Within r2SCAN+rVV10, a free-standing (101) film of 6 cation layers cut from tetragonal (P42/nmc) HfO2 (indexed on a 3.6 × 3.6 × 5.2 Å cell, with 2 H2O taken up on each face, doped with 1 Al for Hf and 1 interstitial H per 45 Å² cell, dopants in the outermost cation layer at the face with the lower vacuum level before doping) (remark: not checked against measurements; the doped film is only metastable) is found to have a mean effective co-ordination number of aluminum of 4.9, a mean distance from Al to its bonded neighbours of 1.861 Å, an average Bader charge on the aluminum atoms of 2.51 e, a shortest Al–H distance of 2.41 Å and a mean bond-vector change far from the dopant atoms of 0.15 Å.